First-principles data

- single Hf atom on S-deficient freestanding monolayer 1T-SnS2, one S atom removed from the top surface: rev-vdW-DF2 on r2SCAN+rVV10 geometries (remark: the same calculation in r2SCAN+rVV10 missed its lab check; may not be converged; the highest hop lies on one face, not in the crossing) energy relative to the free atom (at the transition state for passing through) -6.24 eV, energy relative to an adatom on the pristine sheet (at the transition state for passing through) 0.63 eV
- Ni adatom on freestanding 1H-MoS2 (monolayer, ε = 6% biaxial tension) with one S vacancy on each side, nearest to each other: HSE06+rVV10 on r2SCAN+rVV10 geometries (remark: the same calculation in r2SCAN+rVV10 missed its lab check; the saddle is unconfirmed; a lower path may be missing) energy relative to the free atom (at the transition state for passing through) -4.50 eV, energy relative to an adatom on the pristine sheet (at the transition state for passing through) -1.91 eV
- Ti single atom on pristine 1H-phase WSe2 monolayer, free-standing: rev-vdW-DF2 on r2SCAN+rVV10 geometries (remark: the same calculation in r2SCAN+rVV10 missed its lab check; the highest hop lies on one face, not in the crossing) energy relative to the free atom (at the transition state for passing through) -1.34 eV
- isolated Sn atom on free-standing monolayer 1H-MoS2 containing a tilt grain boundary of misorientation angle 21.8° made of 5- and 7-membered rings with S-S homoelemental bonds: r2SCAN+rVV10 (remark: this method missed its lab check; the top is a crossing of two electronic states) energy relative to the free atom (at the transition state for passing through) -0.76 eV, energy relative to bulk Sn (at the transition state for passing through) 2.63 eV, energy relative to an adatom on the pristine sheet (at the transition state for passing through) 0.43 eV
- one Bi atom on free-standing monolayer 1H-WS2 with two S vacancies, one in each face and as close as they can be: HSE06+rVV10 on r2SCAN+rVV10 geometries (remark: the same calculation in r2SCAN+rVV10 missed its lab check) energy relative to the free atom (at the transition state for passing through) 2.17 eV, energy relative to an adatom on the pristine sheet (at the transition state for passing through) 2.48 eV
- one Mo atom on unsupported monolayer h-BN with a hole formed by removing one N and its three neighbours, its 6 rim atoms replaced with O: HSE06+rVV10 on r2SCAN+rVV10 geometries (remark: the same calculation in r2SCAN+rVV10 missed its lab check; the top is a crossing of two electronic states) energy relative to the free atom (at the transition state for passing through) 0.63 eV, energy relative to an adatom on the pristine sheet (at the transition state for passing through) 0.86 eV
- single Mo atom on S-deficient freestanding monolayer 1T-ZrS2, one S atom removed from the top surface: r2SCAN+rVV10 (remark: this method missed its lab check; the top is a crossing of two electronic states) energy relative to the free atom (at the transition state for passing through) -1.31 eV, energy relative to bulk Mo (at the transition state for passing through) 4.68 eV, energy relative to an adatom on the pristine sheet (at the transition state for passing through) 2.26 eV
- lone Hf atom on a substrate-free pristine GaSe single layer: rev-vdW-DF2 on r2SCAN+rVV10 geometries (remark: the same calculation in r2SCAN+rVV10 missed its lab check; the highest hop lies on one face, not in the crossing) energy relative to the free atom (at the transition state for passing through) -0.95 eV